| Formula | Space group | Case | Method | Remark | Result |
|---|---|---|---|---|---|
| trigonal CIn₂NV₄ | P3̄m1 | - | HSE06 hybrid DFT | - | DOS near EF (about ±0.2 eV) 0.479 states/eV per atom |
| MnNi₂ | - | (001)-oriented slab, about 11 Å thick ({100} on the underlying cubic axes) | HSE06 hybrid DFT | - | DOS near EF (about ±0.2 eV) 0.200 states/eV per atom; spin polarization near the Fermi level 11.31 %; max. atomic spin moment ms 4.125 μ_B |
| Pt₂SnY | - | (101̄0)-oriented slab, about 12 Å thick | optPBE-vdW | - | DOS near EF (about ±0.2 eV) 0.489 states/eV per atom |
| Pt2Pd2Ni5 | C2/m | (100) surface, 20.8 Å film | HSE06 hybrid DFT | - | DOS near EF (about ±0.2 eV) 0.285 states/eV per atom; max. atomic spin moment ms 1.300 μ_B |
| orthorhombic GaGe₂Ni₂ | Pmmn | - | r2SCAN meta-GGA | - | DOS near EF (about ±0.2 eV) 0.314 states/eV per atom |
| tetragonal BiScZr(100) surface | P4/nmm | 10.6 Å film | DFT-LDA | - | DOS near EF (about ±0.2 eV) 1.185 states/eV per atom |
| Ca₂In₃Pd₂ | - | (110)-oriented slab, about 8 Å thick (on the ordered crystal's own axes), with Li for the outermost Ca | r2SCAN meta-GGA | - | DOS near EF (about ±0.2 eV) 0.501 states/eV per atom |
| monoclinic CoSi₂Zr₂(001) surface | C2/m | 8.2 Å film | r2SCAN meta-GGA | - | DOS near EF (about ±0.2 eV) 0.786 states/eV per atom |
| Pd3ZnIn2 | P4/mmm | (101) surface, 12.0 Å film | r2SCAN+SOC | - | DOS near EF (about ±0.2 eV) 0.358 states/eV per atom |
| orthorhombic Sc₃Si(010) surface | Pnma | 12.6 Å film | r2SCAN meta-GGA | - | DOS near EF (about ±0.2 eV) 1.107 states/eV per atom |
| orthorhombic Ca₃Zn(100) surface | Pnma | 11.8 Å film | N12 | - | DOS near EF (about ±0.2 eV) 1.142 states/eV per atom |
| BaCuSr₂ | - | (112̄0)-oriented slab, about 9 Å thick (on the ordered crystal's own axes) | r2SCAN meta-GGA | - | DOS near EF (about ±0.2 eV) 1.371 states/eV per atom |
| hexagonal AsPt(101̄0) surface | P6₃/mmc | 10.1 Å film | HISS | doubtful | DOS near EF (about ±0.2 eV) 0.458 states/eV per atom |
| tetragonal CaCo₄LaP₄(101) surface | P4/mmm | 10.6 Å film | DFT (PBEsol) | - | DOS near EF (about ±0.2 eV) 0.672 states/eV per atom; max. atomic spin moment ms 0.000 μ_B |
| Lu2Ni2In | P4/mbm | (100) surface, 10.8 Å film | DFT (PBEsol) | doubtful | DOS near EF (about ±0.2 eV) 0.663 states/eV per atom |
| trigonal Al₂Au₂LaZn(112̄0) surface | P3̄m1 | 6.6 Å film | r2SCAN meta-GGA | - | DOS near EF (about ±0.2 eV) 0.582 states/eV per atom |
| tetragonal Ge₂Mn₂Zr(100) surface | I4/mmm | 3.8 Å film | DFT-LDA | - | DOS near EF (about ±0.2 eV) 0.976 states/eV per atom; spin polarization near the Fermi level -13.25 %; max. atomic spin moment ms 4.083 μ_B |
| Sc4RhNi2 | R-3m | (0001) surface, 7.2 Å film | DFT (PBEsol) | - | DOS near EF (about ±0.2 eV) 0.685 states/eV per atom |
| rhombohedral CGaZr₂(112̄0) surface | R3m | 9.9 Å film | r2SCAN meta-GGA | - | DOS near EF (about ±0.2 eV) 0.568 states/eV per atom |
| Ag | - | (311) film, about 10 Å thick, with Pt for the outermost Ag | r2SCAN meta-GGA | - | DOS near EF (about ±0.2 eV) 0.409 states/eV per atom |
| tetragonal NbSc₂Zn(110) surface | P4/mmm | 8.7 Å film | r2SCAN+SOC | - | DOS near EF (about ±0.2 eV) 1.026 states/eV per atom |
| Hf2RuZn | P4/mmm | (110) surface, 9.1 Å film | HSE06 hybrid DFT | doubtful | DOS near EF (about ±0.2 eV) 0.442 states/eV per atom |
| hexagonal Ca₆GePd₂(101̄0) surface | P6̄2m | 20.1 Å film | r2SCAN meta-GGA | - | DOS near EF (about ±0.2 eV) 0.684 states/eV per atom |
| tetragonal Al₅Ni₂Ta(100) surface | I4/mmm | 9.8 Å film | r2SCAN+rVV10 | - | DOS near EF (about ±0.2 eV) 0.325 states/eV per atom |